Simulation summary

- low-density non-crystalline InGaZnO₄ (mass density 5.24 g/cm³), O atom (bonded to 1 In and 2 Zn; 3.63 Å from the defect) at an O vacancy (charge 0; the missing O was bonded to 2 Ga and 1 Zn; nearest metals Ga at 1.7 Å, Ga at 1.8 Å, Zn at 1.9 Å, Zn at 2.9 Å and Zn at 3.6 Å): r2SCAN (remark: not checked against measurements; a learned potential made the glass; with the core hole its sign may differ) O 1s binding energy shift without final-state effects, relative to the O average in the defect-free film -0.78 eV, initial-state chemical shift of the O 1s XPS binding energy from the same atom's defect-free value -0.18 eV